First-principles data

1. In12SnBi3 (P4/mmm, tetragonal), neutral Va(In) (site 4 of 5), 32-atom supercell: DFT-PBEsol mean outward shift of the defect site's first shell of neighbours -0.071 Å, largest shift of a host atom 0.372 Å
2. In2AlPAs2 (I-4m2), neutral In vacancy, 30-atom cell: DFT-r2SCAN mean outward shift of the defect site's first shell of neighbours -0.243 Å, largest shift of a host atom 0.309 Å